Calculated properties

bismuth indate (R-3) | r2SCAN+rVV10 | density ρ: 7.93 g/cc | decomposition energy (negative if stable): 79 meV atom⁻¹ | cohesive energy per atom: 4.27 eV atom⁻¹
MgVO3 (P-1) | r2SCAN meta-GGA | density ρ: 4.10 g/cc | decomposition energy (negative if stable): 24 meV atom⁻¹ | cohesive energy per atom: 5.77 eV atom⁻¹
Hf3TaSi4As4 (P4mm) | r2SCAN meta-GGA | modulus of rigidity (G): 93 GPa | Young's modulus: 229 GPa
SnGe3O8 (Cmmm) | r2SCAN meta-GGA | K0: 237 GPa
calcium gallogermanate (P321) | r2SCAN meta-GGA | net magnetic moment μ: 0.0 μ_B/atom
TlAg7CuMg16Ga7S32 (P-42m) | r2SCANh | average volume per atom: 22 Å³/atom
KIn2VN4 (P3121), Cu at an interstitial site (Cu_{i}) | r2SCAN meta-GGA (remark: may include the filling of a band) | binding energy Eb of one inserted Cu atom: -2.21 eV
SiBrCl (Cmcm), (130) slab | r2SCAN+rVV10 | surface energy σ: 0.1 J/m²
PrWN3 (Pnma) | r2SCAN meta-GGA | density ρ: 9.72 g/cc | decomposition energy (negative if stable): 43 meV atom⁻¹ | D(EF): 0.05 per eV per atom
TiNbGaGe3 (C2) | r2SCAN meta-GGA | density ρ: 7.39 g/cc | cohesive energy per atom: 4.64 eV atom⁻¹ | D(EF): 0.316 per eV per atom
BaCuGa (P213), (210) surface | r2SCAN meta-GGA | surface energy σ: 0.8 J/m²
LiP3H2 (P21/c) | derived from HSE06, and from the study of doping limits (r2SCAN, against HSE06's band edges) | energy difference between the n-type and p-type doping limits: 1.40 eV
NaCl-type strontium telluride, spin-paired calculation | r2SCAN+rVV10 | density ρ: 4.83 g/cc | cohesive energy per atom: 4.26 eV atom⁻¹; vs experimental value: SrTe (Fm-3m): cohesive energy = 165 kcal/mol; SrTe (rock-salt, Fm-3m): density = 4.83 g/cm³
EuMg2Au4 (I4/mmm) | r2SCAN meta-GGA | largest atomic magnetic moment: 6.75 μB | magnetic polarization J: 0.58 T | spin polarization ratio at the Fermi energy (absolute value): 35 % | min(E_non-FM) − EFM: 5 meV per magnetic atom
Hf3AlN (Cmcm), neutral missing N atom (v_{N}) | r2SCAN meta-GGA | M_tot(with vacancy) − M_tot(pristine): 0.00 μB
Ag39Te4 (P-42m) | r2SCAN+rVV10 | modulus of rigidity (G): 20 GPa | Young's modulus: 56 GPa
Ni2PtSi6 (Immm) | DFT-LDA | K0: 167 GPa
GaSn2Sb (I-42d) | r2SCAN+rVV10 | K0: 47 GPa
CsCuZrSe2S (Cmcm) | r2SCAN meta-GGA | modulus of rigidity (G): 26 GPa | Young's modulus: 63 GPa
LiZn8InSe7S3 (P2/m), (001) slab | HSE06, as a correction to r2SCAN+rVV10 | ionisation energy calculated with HSE06: 6.89 eV | EA (HSE06): 4.47 eV
HfZrSe4 (P2/m) | r2SCAN+rVV10 | net magnetic moment μ: 0.0 μ_B/atom
rock-salt TiN (Fm-3m), (100) surface, sites: 1 | RPA, on RPBE's structures | RPA adsorption energy of H: 0.29 eV
PbBi30TcSe40S8 (P1) | r2SCAN+rVV10 | average volume per atom: 30 Å³/atom
Rb2AgSbO4 (P4/mmm), (110) slab | r2SCAN meta-GGA (remark: may be polar) | surface energy σ: 1.0 J/m²